First-principles data

Q: What does RPBE//r²SCAN+rVV10 give for the reaction Sn* + F* + CH3SH(g) → Sn(SCH3)* + HF(g) at a top Sn atom (originally bonded to 6 F) on SnF4(001) (1.65 nm² cell) (remark: not checked against measurements)?
A: The reaction energy for uptake of the ligand is -0.18 eV.

Q: What does HSE give for the Li(Ga)-Li(Ga) associate in β-Ga2O3 (C2/m) (charge -1, spin 1/2, on the Ga site with 4 O at a mean 1.84 Å and the Ga site with 4 O at a mean 1.84 Å, about C2 symmetry, nucleus: Ga with 6 O at 1.92 to 2.11 Å, 4.46 Å from the atom with the most spin, mean of 2 alike)?
A: The ⁶⁹Ga quadrupolar coupling constant CQ is 13.4 MHz, the asymmetry parameter η is 0.52 and the spin-up minus spin-down electron count in the atom's Voronoi cell is 0.000 electrons.

Q: What does PBEsol ΔSCF on HSE06 geometries give for a Ga atom (bonded to 4 O at 1.87 to 1.92 Å; 3.3 Å from the defect's centre; 0.5 Å into the amorphous InGaZnO4 from the interface) at a Ga vacancy with added 2 H (charge +1; 2.0 Å into the amorphous InGaZnO4 from the interface) in a stack of amorphous Al2O3 on amorphous InGaZnO4 (remark: atoms' shifts narrowly missed their lab check; one small model of the interface; includes a wider rearrangement of the stack)?
A: The Ga 2p core-level shift with respect to the mean binding energy in the interior of a-InGaZnO4 without the defect is 0.37 eV, the initial-state contribution to the Ga 2p core-level shift relative to the mean line position inside defect-free amorphous InGaZnO4 is 0.24 eV and the final-state term in ΔEB(Ga 2p), taking the interior mean of the defect-free amorphous InGaZnO4 as zero is 0.13 eV.

Task: estimate the r²SCAN with HSE06 band edges + a polaron self-interaction correction result for As on Ta's site in Aurivillius-phase SrBi2Ta2O9 (Cmc21) (remark: such peaks were too low in GaN).
Answer: emission maximum assuming radiative electron capture by a center of charge +1 1.87 eV